Calculated properties

Formula & Symmetry & System & Method & Remark & Result \\
\hline
3R-MoS2 & R3m & interstitial N, in the growth that favours it most, with chemical potentials relative to the elements of -1.03 eV for N & r²SCAN+rVV10 with HSE06 band edges & a lower state may be missing; not checked against measurements & energy of formation for net charge +1 with the electron chemical potential at the VBM 3.71 eV; energy of formation for net charge 0 with the electron chemical potential at the VBM 3.73 eV; energy of formation for net charge -1 with the electron chemical potential at the VBM 4.36 eV; defect formation enthalpy with the Fermi energy at midgap 3.65 eV \\
zinc blende AlSb & - & ruthenium substitutional on aluminum (RuAl), at the chemical-potential limit giving the lowest formation energy, Δμ(Ru) = -1.3 eV, Δμ(Al) = -0.48 eV (elemental references) & r²SCAN+rVV10 with HSE06 band edges & not checked against measurements & energy of formation for net charge +1 with the electron chemical potential at the VBM 2.77 eV; energy of formation for net charge 0 with the electron chemical potential at the VBM 3.46 eV; energy of formation for net charge -1 with the electron chemical potential at the VBM 4.73 eV; energy of formation for net charge -2 with the electron chemical potential at the VBM 6.08 eV; energy of formation for net charge -3 with the electron chemical potential at the VBM 8.37 eV; defect formation enthalpy with the Fermi energy at midgap 3.46 eV \\